Computed values

compound, space group, functional, B_0 [GPa]
SbRuO3, Pm-3m, MACE-MPA-0 (machine-learned potential), 200
SnIn3, P63/mmc, MACE-MPA-0 (machine-learned potential), 32